Computed values

- BiAuTe2 (R-3m): BLYP formation enthalpy -0.07 eV per atom
- MgHg2SSe2 (Cmc2_1): PET-MAD-S 1.6 (machine-learned potential) formation enthalpy -0.68 eV per atom
- TiB3N4 (Pm): PBEsol formation enthalpy -1.06 eV per atom
- ScGa4AlP6 (P3m1): OFR2 formation enthalpy -0.57 eV per atom
- Ca2ThS4 (Cmmm): r2SCAN formation enthalpy -2.34 eV per atom
- Ru3Al5 (Cmm2): PET-MAD-S 1.6 (machine-learned potential) formation enthalpy -0.45 eV per atom
- HfSn2O6 (Cm): LDA (remark: doubtful: it includes the strain energy of another functional's geometry) formation enthalpy -2.63 eV per atom
- Ag2CuSiS4 (I-4): LDA formation enthalpy -0.42 eV per atom
- YTeF (P4/nmm): r2SCAN formation enthalpy -2.20 eV per atom
- AlIn3NP2As (Pm): TPSS (remark: doubtful: it includes the strain energy of another functional's geometry) formation enthalpy -0.12 eV per atom
- ordered Ba0.5Ca0.5ZnGa (P-3m1): r2SCAN formation enthalpy -0.45 eV per atom
- AuPd4In (P3m1): r²SCAN+SOC formation enthalpy -0.11 eV per atom
- IrNi2Ge4 (R-3m): MACE-MPA-0 (machine-learned potential) formation enthalpy -0.22 eV per atom
- GeMoCSn (P-4m2): LDA (remark: doubtful: it includes the strain energy of another functional's geometry) formation enthalpy 0.70 eV per atom
- LiYPdGe (F-43m): BEEF-vdW formation enthalpy -0.70 eV per atom
- Ti3BC3 (P4/mmm): HSE06 formation enthalpy -0.87 eV per atom
- MnCuPt8 (P4/m): LAK (remark: not the ground state; doubtful: it includes the strain energy of another functional's geometry) formation enthalpy -0.23 eV per atom
- Pt2CuLi (Pmmm): r2SCAN formation enthalpy -0.33 eV per atom
- beryllium dihydride (I-42d): RPA@r²SCAN formation enthalpy -0.12 eV per atom [experiment: BeH2 (amorphous): formation enthalpy = -19 kJ/mol]
- MgLi2SnSe4 (I-4): rSCAN (remark: doubtful: it includes the strain energy of another functional's geometry) formation enthalpy -1.10 eV per atom
- AgHg2ScSe3S (Cm): HSE06 formation enthalpy -0.74 eV per atom
- PdCuIn2 (P4/mmm): PBEsol formation enthalpy -0.22 eV per atom
- ordered Rb0.5Na0.5TlBr0.5Cl1.5 (Pm): LDA (remark: doubtful: it includes the strain energy of another functional's geometry) formation enthalpy -1.45 eV per atom
- YNbS4 (I4_1/a): TM formation enthalpy -1.34 eV per atom
- Ti2RhPtZn2 (P-6m2): HSE06 formation enthalpy -0.66 eV per atom
- Y2Cu3Zn (R-3m): HSE06 formation enthalpy -0.20 eV per atom
- GaIn4As3Bi2 (R3m): TPSS (remark: doubtful: it includes the strain energy of another functional's geometry) formation enthalpy -0.07 eV per atom
- Zr6IrPd (I4/mmm): PET-OMat-S (machine-learned potential) formation enthalpy -0.42 eV per atom
- HfSeH2 (R3m): mBEEF formation enthalpy -0.73 eV per atom
- Pb4SSeTe2 (R3m): rMS-RPBEl (remark: doubtful: it includes the strain energy of another functional's geometry) formation enthalpy -0.27 eV per atom
- Ti3WIn2 (P4/mmm): r2SCAN formation enthalpy -0.22 eV per atom
- LiKHgTe (F-43m): PBEsol formation enthalpy -0.61 eV per atom